First-principles data

vacancy-ordered double perovskite potassium hexachlorotitanate [No. 225]; PBEsol; lattice constant a 9.715 Å; density 2.454 g/cm³; mean distance to the nearest neighbour 2.578 Å [lab value: a = 9.78 Å (cubic), density 2.4 g/cm³ (298 K)]